Calculated properties

We ran r2SCAN+rVV10 on a slab of AlN(0001) passivated with OH on ¾ of its uppermost Al atoms and H2O on the remaining ¼, at an added HCl coverage of 1.0 per nm² (surface area of 1.00 nm² per cell) (remark: a rebuilt layer, which a real surface needn't reach; from a provisional projection; the polar slab has an unscreened field; the starting surface has a lower form) and found that its average ICOHP of the H-N bonds for added H coordinated to 1 N is -9.53 eV and its avg. H-N bond order from ICOBI, added H on 1 N is 0.86.